Compound & Symmetry & Theory & G [GPa] & Young's modulus of elasticity [GPa] \\
\hline
Rh40CsTe8 & P4/mmm & r²SCAN+rVV10 & 37 & 87 \\